DFT results

r2SCAN+rVV10 run on phenol adsorbed on Ru(0001), with a quarter layer of O in hcp hollows (2×2), coverage 0.99 per nm², intact finished: E_def,surf = 1.37 eV, adsorbate distortion energy = 0.81 eV, adsorbate-slab interaction energy, excluding deformation energies = -3.42 eV, non-local van der Waals contribution to the adsorption energy = -0.80 eV
DFT (r2SCAN) run on Pca2_1 ZrO2:(Gd,Ge) with 6.25% Gd and 3.12% Ge on the cation sublattice and 1.56% charge-compensating V_O on the O sublattice, stress-free, one quasi-random Zr29Gd2GeO63 cell, uniform polarization reversal with the polar and spacer layers swapping roles (remark: the same calculation in r2SCAN+rVV10 missed its lab check; real films switch at far lower fields) finished: Ec,int from the path's maximum slope, forward direction = 7.3 MV/cm, Ec,int from the path's maximum slope, backward direction = 4.7 MV/cm